Calculated properties

tetragonal Nb₅Au₂Cd [P4/mmm] by DFT (r2SCAN) → ρ_calc 11.04 g/cc, energy relative to the most stable decomposition products 42 meV/atom, E_coh 5.11 eV/atom, electronic density of states at the Fermi level N(EF) 0.83 per eV per atom
KY2CuS4 [Cmcm] by hybrid DFT (HSE06) → ΔEf -1.87 eV/atom
MgHgCd [P4mm] by DFT (r2SCAN) → smallest unscreened plasma frequency for any polarisation direction 8.17 eV, highest Drude plasma frequency along any direction 8.42 eV, r.m.s. velocity on the Fermi surface 13.49 10⁵ m/s, product of bulk resistivity and electron mean free path 10.1 10⁻¹⁶ Ω m², resistivity–mean free path product along the most favorable axis 9.6 10⁻¹⁶ Ω m², (ρλ)_max (worst axis) 10.4 10⁻¹⁶ Ω m²
monoclinic Tl₂MnTcCl₆ [C2/m] by r2SCAN+rVV10 → volume 23.6 Å^3/atom
orthorhombic CuSi₂P₃ [Imm2] by DFT (r2SCAN) → ΔEf -0.27 eV/atom
rhombohedral Pb₂CdTeO₆ [R3̄] by DD-r2SCANH with spin-orbit coupling → bandgap difference (lowest direct − fundamental, DD-r2SCANH) 0.74 eV
NdNiAs [P63/mmc], compare: mixture by PBEsol against the same mixture → ΔE vs. competing-phase mixture (PBEsol) -54 meV/atom
monoclinic Hg₄SiS₆ [Cc] by r2SCAN+rVV10 → ΔEf -0.37 eV/atom